GGA-PBEsol run on Ti3HfCN3 (space group I4mm) (remark: without LO-TO splitting) finished: highest optical phonon frequency at Γ = 676 1/cm